Computed values

Crystal; Case; Method; Remark; Result
amorphous indium gallium zinc oxide with an atomic ratio of In:Ga:Zn = 2:1:2; Zn atom (bonded to 4 O at 1.91 to 1.99 Å), undefected host, quenched structure no. 1; LAK on r2SCAN geometries; "such values missed their lab check; a learned potential made the glass"; quadrupole coupling C_Q of ⁶⁷Zn -10.1 MHz
amorphous indium gallium zinc oxide with an atomic ratio of In:Ga:Zn = 1:1:2; "Zn atom (bonded to 4 O; 2.68 Å from the defect) at an O vacancy holding two H (charge +2; as one H on metal and a hydroxyl; the missing O was bonded to 2 In and 2 Zn; nearest metals Zn at 1.8 Å, In at 2.1 Å, In at 2.4 Å, Zn at 3.0 Å and Ga at 3.4 Å)"; HSE06 on r2SCAN geometries; "such values missed their lab check; a learned potential made the glass"; quadrupole coupling C_Q of ⁶⁷Zn 21.0 MHz
amorphous In-Zn mixed oxide with a molar In-to-Zn ratio of 1:3; "Zn atom (bonded to 4 O; 2.38 Å from the defect) at interstitial H (charge -1; as a hydroxyl; nearest metals Zn at 2.2 Å, Zn at 2.4 Å, Zn at 2.4 Å, In at 2.6 Å and Zn at 2.7 Å)"; DFT-r2SCAN; "such values missed their lab check; a learned potential made the glass; it may ionize in a larger cell; metals trap two of the electrons, and in HSE06 such forms are almost never as stable as charge +1; includes a lasting rearrangement of the glass"; "quadrupole coupling C_Q of ⁶⁷Zn 15.8 MHz; field-gradient asymmetry η 0.48"
amorphous In-Ga-Zn oxide (In:Ga:Zn = 1:3:6); Zn atom (bonded to 4 O at 1.97 to 2.03 Å), defect-free, quenched sample 3; HSE06 on r2SCAN geometries; "such values missed their lab check; a learned potential made the glass"; quadrupole coupling C_Q of ⁶⁷Zn 17.0 MHz
amorphous indium gallium zinc oxide with an atomic ratio of In:Ga:Zn = 3:1:2; "Zn atom (bonded to 4 O; 3.82 Å from the defect) at an O vacancy (charge 0; the missing O was bonded to 2 In, 1 Ga and 1 Zn; nearest metals In at 1.5 Å, In at 1.7 Å, Ga at 2.3 Å, Zn at 2.9 Å and Ga at 3.4 Å)"; HSE06 on r2SCAN geometries; "such values missed their lab check; a learned potential made the glass; includes a lasting rearrangement of the glass"; quadrupole coupling C_Q of ⁶⁷Zn -21.4 MHz
amorphous In-Zn mixed oxide with a molar In-to-Zn ratio of 1:5; "Zn atom (bonded to 4 O and 1 H; to 4 O without the defect; 1.78 Å from the defect) at an O vacancy holding two H (charge 0; as two H on metals; the missing O was bonded to 1 In and 3 Zn; nearest metals Zn at 2.0 Å, Zn at 2.1 Å, In at 2.4 Å, Zn at 2.6 Å and Zn at 2.6 Å)"; LAK on r2SCAN geometries; "such values missed their lab check; a learned potential made the glass"; quadrupole coupling C_Q of ⁶⁷Zn 29.8 MHz
amorphous InGaZnO4; "Zn atom (bonded to 4 O; 3.84 Å from the defect) at an O vacancy (charge +2; the missing O was bonded to 2 Ga and 1 Zn; nearest metals Zn at 1.8 Å, Ga at 2.2 Å, Ga at 2.3 Å, Zn at 2.9 Å and Zn at 3.4 Å)"; HSE06 on r2SCAN geometries; "such values missed their lab check; a learned potential made the glass"; quadrupole coupling C_Q of ⁶⁷Zn 24.6 MHz
amorphous In-Zn oxide (In:Zn = 1:2); "Zn atom (bonded to 4 O; 2.82 Å from the defect) at interstitial H (charge -1; as a hydroxyl; nearest metals In at 2.6 Å, Zn at 2.7 Å, In at 2.8 Å, Zn at 2.8 Å and Zn at 2.9 Å)"; HSE06 on r2SCAN geometries; "such values missed their lab check; a learned potential made the glass; metals trap two of the electrons, and in HSE06 such forms are almost never as stable as charge +1; includes a lasting rearrangement of the glass"; quadrupole coupling C_Q of ⁶⁷Zn 14.7 MHz